reaction H₂CN(g) + e⁻ → HCN⁺(g) + H(g) + 2e⁻, parent molecule: methaniminyl radical | PBE0-D3(BJ)//ωB97X-D3(BJ) (remark: not checked against measurements) | thermochemical threshold energy at 0 K 14.71 eV
dissociative electron attachment to gas-phase IrO₂H yielding Ir(O)H⁻ + O | ωB97M-V//ωB97X-D3(BJ) (remark: not checked against measurements; unsure, as CCSD(T) disagrees) | thermochemical threshold energy at 0 K 3.59 eV
reaction N₂H(g) + e⁻ → N⁺(g) + NH⁻(g) + e⁻, parent molecule: diazenyl radical | ωB97M-V//ωB97X-D3(BJ) (remark: not checked against measurements; the neutral has a lower form) | thermochemical threshold energy at 0 K 20.28 eV
wurtzite GaN (P63mc), Ga on N's site, in its lowest form at each charge | hybrid DFT (HSE06) (remark: not checked against measurements) | relaxation volume (charge 0) 18.6 Å³ | slope of the formation energy with tensile biaxial strain in the (001) plane (charge 0) -248 meV/% | slope of the formation energy with tensile strain under uniaxial stress along [100] (charge 0) -84 meV/%
alpha-gallium(III) oxide, interstitial Na atom | DFT (r2SCAN) | Bader charge of the Na atom (defect charge +1) 0.82 e
SiHCl₃ on Si-terminated TaSi₂(10-12) | detailed balance with unit sticking on rev-vdW-DF2 (remark: this method missed its lab check on binding energies; some starts fell apart, so it may be short-lived) | log10 of the desorption rate constant in s⁻¹ (200 °C) 12.2 | log10 of the desorption rate constant in s⁻¹ (300 °C) 12.8 | log10 of the desorption rate constant in s⁻¹ (400 °C) 13.1
surface reaction CH₂NH₂_ads → CH₂NH_ads + H_ads on TiN(100), N/Ti termination | harmonic transition-state theory on optB88-vdW//rev-vdW-DF2 (remark: the same calculation in rev-vdW-DF2 missed its lab check on barriers) | log10 of the forward rate constant in s⁻¹ (200 °C) -0.1 | log10 of the forward rate constant in s⁻¹ (300 °C) 2.0 | log10 of the forward rate constant in s⁻¹ (400 °C) 3.5 | log10 of the backward rate constant in s⁻¹ (300 °C, per site at unit coverages) 6.1
the reaction SiH2Br* → SiHBr* + H* on Si-terminated TiSi(210) (axes b < c < a) | harmonic transition-state theory on optB88-vdW//rev-vdW-DF2 (remark: the same calculation in rev-vdW-DF2 missed its lab check on barriers) | log10 of the forward rate constant in s⁻¹ (200 °C) 9.2 | log10 of the forward rate constant in s⁻¹ (300 °C) 9.9 | log10 of the forward rate constant in s⁻¹ (400 °C) 10.4 | log10 of the backward rate constant in s⁻¹ (300 °C, per site at unit coverages) 11.0
amorphous InGaZnO4 of low density (5.24 g/cm³), In atom (bonded to 5 O at 2.09 to 2.25 Å), defect-free, quenched sample 2 | r2SCAN with semicore states (remark: such values missed their lab check, which had only other elements; a learned potential made the glass) | quadrupole coupling C_Q of ¹¹⁵In 275 MHz
beta-silicon nitride (P6₃/m, no. 176), complex of substitutional B on the Si site and Si on the N site, charge +2, C1 symmetry, local vibrational mode: the 2nd highest of 2, in a phonon gap | DFT (r2SCAN) (remark: its lab check passed, but had no case like this; may lie within the host's longitudinal optical band) | harmonic wavenumber 772 cm-1 | harmonic wavenumber (¹⁰B in place of ¹¹B at the defect's B) 776 cm-1
a-In–Ga–Zn–O with cation ratio In:Ga:Zn = 3:2:1, In atom (bonded to 5 O; 3.89 Å from the defect) at an O vacancy holding one H (charge -1; as H on metal; the missing O was bonded to 2 In and 2 Ga; nearest metals Ga at 2.0 Å, In at 2.1 Å, In at 2.2 Å, Ga at 2.2 Å and In at 3.5 Å) | HSE06 on r2SCAN geometries (remark: such values missed their lab check, which had only other elements; a learned potential made the glass; metals trap two of the electrons, and in HSE06 such forms are almost never as stable as charge +1) | quadrupole coupling C_Q of ¹¹⁵In 307 MHz
(In + P)-doped rutile TiO₂ (8-f.u. cell, Ti sites substituted with 1 In and 1 P), single-domain Cm phase, lowest-energy configuration sampled, clamped at its stress-free lattice, 0 K, parent rutile axes ordered a ≤ b | r2SCAN+rVV10 with PBEsol's Born charges and ε∞ (remark: this method missed its lab check; the cell is polar, so this may be a frozen ferroelectric's response; undoped rutile TiO2 comes out much too soft) | mean static permittivity 89.2 | static permittivity along a 100 | static permittivity along b 100 | static permittivity along c 66.6
anatase TiO₂:La,F (2 La replacing Ti, 2 F replacing O, 8-formula-unit cell), stress-free P-1 cell, most stable atomic arrangement found, axes from the ideal anatase lattice (a ≤ b), evaluated for a single domain at 0 K with strain clamped | r2SCAN+rVV10 with PBEsol's Born charges and ε∞ (remark: this method missed its lab check; the anatase cell is partly reconstructed) | lowest principal static permittivity 20.3 | middle principal static permittivity 58.4 | highest principal static permittivity 93.2
a-In–Ga–Zn–O with cation ratio In:Ga:Zn = 2:1:3, In atom (bonded to 6 O; 3.96 Å from the defect) at interstitial H (charge -1; as H on metal; nearest metals Zn at 1.6 Å, Zn at 1.7 Å, In at 2.9 Å, In at 3.1 Å and Zn at 3.3 Å) | DFT (r2SCAN) (remark: not checked against measurements; a learned potential made the glass; usually not the lowest form at this charge; without the cell's charged background, about 0.2 eV higher per unit of positive charge; with the core hole its sign may differ) | initial-state In 1s binding-energy shift (relative to its element's mean in the defect-free film) 0.03 eV | initial-state In 1s binding-energy shift (relative to the same atom without the defect) -0.25 eV
Al3 Ru2 (I4/mmm, no. 139), Al on Ru's site paired with one Ru vacancy | DFT (r2SCAN) (remark: this method missed its lab check on diffusion in compounds; uses lower magnetic states in which it wasn't relaxed) | migration barrier (in the basal plane) 2.52 eV | activation energy of diffusion, formation plus migration (in the basal plane, stoichiometric crystal at 300 °C) 6.13 eV | migration barrier counted from the lowest metastable state on its path (in the basal plane) 1.47 eV | migration barrier (along c) 3.27 eV | activation energy of diffusion, formation plus migration (along c, stoichiometric crystal at 300 °C) 6.88 eV
Mo(C₆H₆)₂ on dehydrated amorphous SiO₂ with strained, exposed Si and 1.4 free OH/nm², adsorbed without dissociation, 0.69/nm² | r2SCAN+rVV10 (remark: this method missed its lab check; one small patch, and a learned potential made the glass; the surface is metastable, as it has a lower form) | adsorption energy (negative if bound) -0.97 eV